First-principles data

r2SCAN run on N on O's site with added H near the interface of amorphous Al2O3 on β-Ga2O3(-201), 3.3 Å from interface 1 on the β-Ga2O3 side (remark: one site in one model; one charge is only metastable; the passivant doesn't stay bonded at the defect; the same calculation in HSE06 missed its lab check) finished: E(+1/0) − EV(β-Ga2O3) = -0.01 eV
HISS run on interstitial H near the interface of amorphous SiO2 on β-Ga2O3(-201), 0.1 Å into the β-Ga2O3 from interface 2, bonded to 1 O at charge +1, bonded to 1 Ga at charge -1 (remark: one site in one model; a metastable level in HSE06; the H stays a proton, with its electrons on the stack's own atoms; its depth differs with its charge; the same calculation in HSE06 missed its lab check) finished: E(0/-1) − EV(β-Ga2O3) = 3.46 eV